Calculated properties

* CeNiSi (I4$_1$md): r2SCAN largest atomic moment 0.53 μB, magnetisation 0.12 T, size of the spin polarisation at Fermi level 38 %, lead of parallel spins over the best other order 6 meV per magnetic atom
* AgAlMg (Cmcm): r2SCAN shear modulus 39.9 GPa, Young's modulus 103 GPa
* BaCsNiO$_3$ (P2$_1$/m): r²SCAN+U formation energy -1.75 eV per atom
* VMoMn (I4mm): r2SCAN formation energy -0.03 eV per atom
* FeLa$_3$O$_5$ (Pmmm): r²SCAN+U formation energy -3.09 eV per atom
* AlCuS$_4$Sn (Imma): r2SCAN bulk modulus 87 GPa
* CuLi$_2$Ni$_2$O$_5$ (Cm): r2SCAN formation energy -1.38 eV per atom
* Na2Pd (P4/nmm): PBE formation energy 0.05 eV per atom